H-terminated Ge(100)-(2×1) (one H per dimer atom), C atom (in C3H9Si; bonded to 3 H and Si; one of 3 alike) of the adsorbed product of the step Ge-H* + SiMe3(NMe2) → Ge-SiMe3* + HNMe2, coverage 0.78 × 10¹⁴ cm⁻² | r2SCAN+rVV10 (remark: the product may have lower forms) | bond length C-H: 1.09 Å | bond length C-Si: 1.87 Å | height above the adsorbate-free surface's top heavy atom: 3.4 Å
gaseous OsOF, name: fluorooxoosmium | binary-encounter-Bethe (BEB) theory on Hartree-Fock orbitals with an ωB97M-V threshold (remark: not checked against measurements; its ionization threshold is unsure; Hartree-Fock's electronic state may differ from DFT's) | peak total electron-impact ionization cross section: 7.06 Å² | electron energy at the peak of the ionization cross section: 92 eV
wurtzite Al₀.₇₅Sc₀.₂₅N with Zn on 8.33% of the cation sites and O on 8.33% of the anion sites, fully relaxed Al₃₂Sc₁₂Zn₄N₄₄O₄ supercell, one special quasi-random structure | DFT (PBEsol) | longitudinal sound speed along c at open circuit: 8.55 km/s
LiNbO3 (R3c), cleavage on the (01-12) plane, LiNbO3-type structure, cut between atomic planes 0.98 Å apart, with Li outermost on one side and O on the other | HSE06 on r2SCAN geometries (remark: not checked against measurements; may depend on the slab's thickness) | relaxed work of separation (both faces together, in the 1×1 cell): 1.569 J/m²
gaseous InEt⁺, doublet, cation of: ethylindium | ωB97X-D3(BJ) | Hirshfeld charge on the In atom: 0.77 e | Hirshfeld charge on the ethyl ligand: 0.23 e | Hirshfeld spin population on the In atom: 0.31 | Hirshfeld spin population on the ethyl ligand: 0.69
amorphous multicomponent oxide with In, Ga and Zn cations in a mole ratio of 4:2:3, In atom (bonded to 6 O; 3.92 Å from the defect) at an O vacancy holding one H (charge +1; as H on metal; the missing O was bonded to 1 In, 1 Ga and 1 Zn; nearest metals Ga at 1.8 Å, In at 2.1 Å, Zn at 2.4 Å, In at 3.2 Å and Zn at 3.3 Å) | HSE06 on r2SCAN geometries (remark: such values missed their lab check, which had only other elements; a learned potential made the glass) | quadrupole coupling C_Q of ¹¹⁵In: 197 MHz
wurtzite AlN alloyed with Dy at 16.7% of the cation sites, fully relaxed Al₄₀Dy₈N₄₈ supercell, one special quasi-random structure | hybrid DFT (HSE06) (remark: this method missed its lab check; 4f levels left out) | calculated band gap (counting any defect levels): 4.60 eV
a C dangling bond (backed by three Si) near the interface of SiO2 on the polar faces of 4H-SiC (model 4), 0.8 Å into the 4H-SiC from interface 2, the C face, (000-1), of 4H-SiC against SiO2, total charge 0, reaction: C• + H2 → C-H + H | r2SCAN+rVV10 + transition-state theory with a kT/h prefactor (remark: one path at one site in one model; the same calculation in HSE06 missed its lab check) | log10 of the zero-point-corrected forward rate per second (at 125 °C): 6.8 | log10 of the zero-point-corrected forward rate per second (at 400 °C): 9.5 | log10 of the zero-point-corrected reverse rate per second (at 125 °C): 6.8 | log10 of the zero-point-corrected reverse rate per second (at 400 °C): 9.5